Simulation summary

La4Ir3Cu [Pmm2], neutral missing iridium atom (VIr) (site 1 of 3), 32 atoms per supercell / PBEsol / DOS within ~0.4 eV of EF 0.622 states/eV per atom
Sn3Ge8Si3 [Cm], In substituting for Ge (site 5 of 8), 1 in 16 / PBEsol (remark: doubtful: it relaxed to a cell whose proportions differ from the given one's by over 8%) / substitution energy E_sub 0.39 eV
Ba2LaTaO6 [R-3], niobium atom occupying a tantalum lattice site (NbTa), 25% Nb doping / HSE06 / calculated widest band gap in the vicinity of the Fermi level 4.913 eV / calculated occupied-unoccupied gap 4.913 eV
Hg5S3Se2(100) surface [C2], 14.2 Å thick film / HISS+SOC / ionization energy 6.63 eV
Ta3Au [P4/mmm], neutral missing gold atom (VAu), Ta-rich environment, 32 atoms per supercell / OFR2 (remark: doubtful: it includes the strain energy of another functional's geometry) / energy of formation 2.34 eV
MgCrF6 [P312], (11-20) surface, 12.0 Å film / r2SCAN / EA 8.71 eV
V6CoRh [Pm-3] / r2SCAN / DOS within ~0.4 eV of EF 0.916 states/eV per atom / polycrystalline shear modulus in the Voigt-Reuss-Hill approximation 116.3 GPa / isotropic Young's modulus in the Voigt–Reuss–Hill (VRH) scheme 298.6 GPa / single-crystal elastic constant C11 437.1 GPa / single-crystal elastic constant C12 126.3 GPa / single-crystal elastic constant C44 95.66 GPa
AuAgIn [I4mm] / r2SCAN (remark: doubtful) / average electron speed at the Fermi level 12.50 10⁵ m/s
BaCrS2(100) surface [P4/nmm], 6.8 Å thick film / SevenNet-l3i5 (machine-learned potential) / surface formation energy 0.45 J/m2
Ca2C3 [Pnnm] / HSE06 / V/N 17.2 A^3/atom
W2MoVSe8 [Pmm2], antimony atom occupying a tungsten lattice site (Sb_W) (site 2 of 2), sublattice concentration 1/4 / LDA (remark: doubtful: it includes the strain energy of another functional's geometry) / substitution energy E_sub 4.53 eV
MgScCu2 [P63/mmc], (10-10) surface, 3.8 Å film / HSE06 / vacuum work function 3.28 eV
Nb4Pt5Ge5 [P1], neutral Ge vacancy (4-fold site), 28-atom cell / PBEsol (remark: doubtful: it relaxed to a cell whose proportions differ from the given one's by over 8%) / calculated widest band gap in the vicinity of the Fermi level 0.430 eV / calculated occupied-unoccupied gap 0.000 eV
Ti2TaMn3 [P4/mmm] / PBEsol+DMFT / largest lasting magnetic moment of any d shell in the paramagnetic regime 0.487 μB / instantaneous d-shell moment (maximum over sites) 1.987 μB / quasiparticle mass enhancement factor m*/mb 1.377
MgBeSi2As4 [I-4], Sn substituting for Si (site 2 of 2), 1 in 16 / PET-OMAD-S (machine-learned potential) / substitution energy E_sub 0.03 eV
Si3Ge2Sn [P1], neutral missing germanium atom (VGe) (next to 2 Ge and 2 Si), 48-atom supercell, referenced to the pure elements / HSE06 (remark: doubtful: it includes the strain energy of another functional's geometry) / energy of formation 1.57 eV
Sr2NF(001) surface [Fd-3m], 7.9 Å thick film / r2SCAN+D4 / EA 1.40 eV
Be2Ag4SiGeTe8 [Amm2] / BEEF-vdW / DOS within ~0.4 eV of EF 0.308 states/eV per atom / mixing enthalpy with respect to I-42m BeAg2SiTe4 and I-42m BeAg2GeTe4 1.243 meV atom⁻¹
Sc2MnPd9 [P4/mmm], neutral interstitial oxygen atom (O_i), 24 atoms per supercell / HSE06 / DOS within ~0.4 eV of EF 0.432 states/eV per atom / degree of spin polarisation around EF -8.48 % / total spin moment ms of the cell 9.608 μB / largest atomic spin magnetic moment 4.491 μB
Al2BP3(100) surface [Imm2], 5.4 Å thick film / r2SCAN / EA 5.13 eV
YTi2Co3 [P4/mmm], (110) surface, 10.5 Å film / r2SCAN / surface formation energy 1.68 J/m2
Ga2AlP3 [Cc], neutral Al vacancy, 48-atom cell / r2SCAN (remark: doubtful: the k-mesh, or the interpolation on it, may be too coarse) / average outward displacement of the defect's nearest neighbors -0.054 Å / maximum host-atom displacement 0.119 Å
SrRh6GeAs3 [P-6m2] / LDA / DOS within ~0.4 eV of EF 0.470 states/eV per atom
Hf2PdAl3 [P63/mmc] / PBEsol / DOS within ~0.4 eV of EF 0.793 states/eV per atom